## Pd₂Ni₅IrSi₈ (palladium nickel iridium silicide) (#8)
GGA-PBE results
average DOS within approximately ±0.4 eV of the Fermi level: 0.289 states/eV per atom

## Nb8FeCoSi2 (P422)
r²SCAN results
average DOS within approximately ±0.4 eV of the Fermi level: 0.884 states/eV per atom
ΔE_mix vs. P4/mcc Nb₄FeSi and P4/mcc Nb₄CoSi: -1.707 meV atom⁻¹

## TiNiSi₄ (titanium nickel silicide) (#166), neutral point defect V_Ni, 24-atom cell
GGA-PBE results
average DOS within approximately ±0.4 eV of the Fermi level: 0.406 states/eV per atom

## PbSiGe₂ (#31)
GGA-PBEsol results
average DOS within approximately ±0.4 eV of the Fermi level: 0.134 states/eV per atom

## NbTi3O8 (Cmmm), In substituting for Ti (site 2 of 2), 1 in 6
SCAN results
average DOS within approximately ±0.4 eV of the Fermi level: 0.404 states/eV per atom

## TaNb₂WO₈ (tantalum niobium tungsten oxide) (#35)
GGA-PBEsol results
average DOS within approximately ±0.4 eV of the Fermi level: 0.410 states/eV per atom
Voigt–Reuss–Hill shear modulus: 104.3 GPa
Hill Young's modulus EH: 276.8 GPa

## SrZrNi₄P₄ (strontium zirconium nickel phosphide) (#12), neutral point defect Oᵢ, 30-atom cell
r²SCAN results
average DOS within approximately ±0.4 eV of the Fermi level: 0.339 states/eV per atom

## Cd₄TeSe₃ (#221)
GGA-PBE results
remark: doubtful
average DOS within approximately ±0.4 eV of the Fermi level: 0.211 states/eV per atom

## Ca₂CuO₂Br₂, two-dimensional structure
r2SCAN+SOC results
remark: doubtful
average DOS within approximately ±0.4 eV of the Fermi level: 0.111 states/eV per atom

## Li-In compound LiIn (#221), neutral point defect V_In, 32-atom cell
LDA results
average DOS within approximately ±0.4 eV of the Fermi level: 0.300 states/eV per atom

## TiIrO₄ (titanium iridium oxide) (#65), point defect N_O (next to 2 Ir and 1 Ti), 12.5% N
GGA-PBE results
average DOS within approximately ±0.4 eV of the Fermi level: 0.283 states/eV per atom

## TiCoGa5 (P4/mmm), neutral Ga interstitial, 28-atom cell
GGA-PBE results
average DOS within approximately ±0.4 eV of the Fermi level: 0.520 states/eV per atom

## In₅P₃Bi₂ (#119), point defect Si_In (site 3 of 3), 20% Si
GGA-PBEsol results
average DOS within approximately ±0.4 eV of the Fermi level: 0.140 states/eV per atom

## Mo (Im-3m)
LDA results
average DOS within approximately ±0.4 eV of the Fermi level: 0.631 states/eV per atom

## petříčekite (CuSe₂), neutral point defect Hᵢ, 24-atom cell
GGA-PBEsol results
average DOS within approximately ±0.4 eV of the Fermi level: 0.413 states/eV per atom

## Pt-Al compound Pt₂Al₃ (#164), point defect In_Al (11-fold site), 1 in 18
r²SCAN results
average DOS within approximately ±0.4 eV of the Fermi level: 0.178 states/eV per atom

## W-Ni-Cu-Al compound W₂NiCuAl₄ (#123)
GGA-PBEsol results
average DOS within approximately ±0.4 eV of the Fermi level: 0.760 states/eV per atom
Voigt–Reuss–Hill shear modulus: 62.81 GPa
Hill Young's modulus EH: 168.1 GPa
C11: 226.8 GPa
C12: 163.5 GPa
C13: 142.0 GPa

## Ti-Ag-In compound Ti₂AgIn (#99), neutral point defect V_Ag, 32-atom cell
LDA results
average DOS within approximately ±0.4 eV of the Fermi level: 0.982 states/eV per atom

## Hf₃Si₂ (hafnium silicide) (#127), point defect Zr_Hf (6-fold site), 16.7% Zr
optB88-vdW results
average DOS within approximately ±0.4 eV of the Fermi level: 0.689 states/eV per atom

## Sm-Y compound SmY (#187), neutral point defect V_Y (site 1 of 2), 32-atom cell
GGA-PBEsol results
remark: doubtful
average DOS within approximately ±0.4 eV of the Fermi level: 3.906 states/eV per atom
spin polarization ratio near the Fermi energy: 1.07 %

## K-Au-Sn compound KAu₄Sn₂ (#140)
r²SCAN results
average DOS within approximately ±0.4 eV of the Fermi level: 0.330 states/eV per atom

## Sc-Al-Ru compound ScAl₂Ru₃ (#164)
revPBE results
average DOS within approximately ±0.4 eV of the Fermi level: 0.850 states/eV per atom

## MoReSn₂S₈ (molybdenum rhenium tin sulfide) (#156), neutral point defect V_S (site 7 of 8), 36-atom cell
PBE+D3(BJ) results
average DOS within approximately ±0.4 eV of the Fermi level: 0.326 states/eV per atom

## Pb₃C₂Ge (#156)
TPSS results
average DOS within approximately ±0.4 eV of the Fermi level: 0.236 states/eV per atom